Compound  Case  Functional  Remark  Result
amorphous Ga-Zn-O with Ga:Zn = 1:5  Zn atom (bonded to 4 O; 3.92 Å from the defect) at interstitial H (charge -1; as a hydroxyl; nearest metals Ga at 2.4 Å, Zn at 2.4 Å, Zn at 2.8 Å, Zn at 3.0 Å and Zn at 3.1 Å)  r2SCAN  such values missed their lab check; a learned potential made the glass; metals trap two of the electrons, and in HSE06 such forms are almost never as stable as charge +1; includes a lasting rearrangement of the glass; the sign means little, as η is near 1  QCC C_Q for Zn-67 -17.1 MHz; asymmetry parameter of the nuclear quadrupole interaction 0.99
amorphous In-Zn oxide (In:Zn = 1:2)  Zn atom (bonded to 4 O; 3.34 Å from the defect) at interstitial H (charge -1; as H on metal; nearest metals Zn at 1.7 Å, Zn at 2.0 Å, In at 2.0 Å, In at 2.8 Å and Zn at 3.3 Å)  HSE06 on r2SCAN geometries  such values missed their lab check; a learned potential made the glass; it may ionize in a larger cell; usually not the lowest form at this charge  QCC C_Q for Zn-67 13.5 MHz